Simulation summary

| compound | space group | case | functional | remark | conduction band minimum below the vacuum level [eV] |
|---|---|---|---|---|---|
| monoclinic YCN (010) surface | C2/m | thickness t = 9.3 Å | PBEsol | - | 2.66 |
| tetragonal ZrGeO4 (100) surface | I-4m2 | thickness t = 5.7 Å | PBEsol | - | 3.75 |
| orthorhombic Sb2Te3 | Pnma | freestanding sheet, number of layers: 2 | LDA | - | 4.35 |
| FeTi2P2Cl2 | Cm | (010) surface, 8.2 Å film | r2SCAN | doubtful | 4.45 |